Simulation summary

orthorhombic bismuth iridium oxide (Bi3IrO7) (Cmcm)
functional: r2SCAN
electron occupation of the 6s subshell per bismuth atom: 1.8
EF-referenced center of mass of the occupied Bi 6s partial DOS: -9.26 eV
electron occupation of the 6p subshell per bismuth atom: 1.3
EF-referenced center of mass of the occupied Bi 6p partial DOS: -4.88 eV
electron occupation of the 5d subshell per iridium atom: 6.5
EF-referenced center of mass of the occupied Ir 5d partial DOS: -3.89 eV

orthorhombic cadmium zinc oxide (Cd3ZnO4) (Cmmm)
functional: r2SCAN
splitting of the top two valence bands: 0.06 eV

hexagonal Sc2(SO3)3 (P63/m)
functional: r2SCAN
⟨V_Bader⟩(Sc): 8.6 Å3
⟨V_Bader⟩(S): 14.8 Å3
⟨V_Bader⟩(O): 16.1 Å3

orthorhombic Zr2At3Cl3 (Amm2)
functional: r²SCAN+rVV10
electron occupation of the 4d subshell per zirconium atom: 2.7
occupied Zr 4d band center relative to the valence band maximum: -3.74 eV
electron occupation of the 6p subshell per astatine atom: 5.1
occupied At 6p band center relative to the valence band maximum: -3.57 eV
electron occupation of the 3p subshell per chlorine atom: 5.4
occupied Cl 3p band center relative to the valence band maximum: -5.44 eV

monoclinic Yb-Pd-Ga compound Yb2Pd3Ga9 (C2/c)
functional: r2SCAN
real relative permittivity (n² − k²) at 633 nm: 2.0
imaginary dielectric function ε2(633 nm): 37

tetragonal yttrium palladium platinum silicide (Y2Pd3PtSi4) (P-4m2)
functional: r2SCAN
formation energy per atom: -1.0 eV atom⁻¹

ScTi4Co5 (P4/mmm)
functional: r2SCAN
unscreened Drude plasma frequency ħω_p: 3.93 eV
lowest unscreened intraband plasma energy over electric-field directions: 3.61 eV
first (lowest) plasmon energy: 15.45 eV
solar absorptance at zero transmittance: 49 %
luminous transmittance T_lum for a 10 nm thin film: 20 %
spectral width of the hyperbolic regime: 0.00 eV

hexagonal hafnium selenide (Hf2Se) (P63/mmc)
functional: r2SCAN
shear modulus: 73.4 GPa
E-modulus: 184 GPa
Poisson's coefficient ν: 0.25
crystallographic density Dx: 11.6 g/cc
bulk modulus of elasticity: 123 GPa
universal anisotropy index A^U: 0.43

monoclinic Y-Ag-Zn compound YAg4Zn (C2/m)
functional: r2SCAN
resistivity × MFP, worst axis: 25.7 ×10⁻¹⁶ Ω m²

tetragonal Sc-Ir-Pd-Ga compound ScIrPdGa (I-4m2)
functional: r2SCAN
formation energy per atom: -0.9 eV atom⁻¹

cubic Ca-Ag compound CaAg5 (F-43m)
functional: r2SCAN
main component Vzz of the EFG tensor at Ca: 0.00 ×10²¹ V/m²

Sc3Ir7P4 (C2/m)
functional: r2SCAN
Fermi-level density of states: 0.33 per eV per atom

monoclinic Ag3TeSe2 (P21/m)
functional: r²SCAN+rVV10
⟨V_Bader⟩(Ag): 20.4 Å3
⟨V_Bader⟩(Te): 30.9 Å3
⟨V_Bader⟩(Se): 26.8 Å3

monoclinic Ti-Nb-Mn compound Ti3NbMn (C2/m)
functional: r2SCAN
shear modulus: 49.8 GPa
E-modulus: 134 GPa
Poisson's coefficient ν: 0.35
crystallographic density Dx: 6.14 g/cc
bulk modulus of elasticity: 144 GPa
universal anisotropy index A^U: 0.38

trigonal SnSb4Te7 (P-3m1)
functional: HSE06
calculated bandgap energy: 0.4 eV

La4CoSb2 (I4/mmm)
functional: r²SCAN+rVV10
electron occupation of the 5s subshell per antimony atom: 1.5
EF-referenced center of mass of the occupied Sb 5s partial DOS: -9.28 eV
electron occupation of the 5p subshell per antimony atom: 3.8
EF-referenced center of mass of the occupied Sb 5p partial DOS: -2.53 eV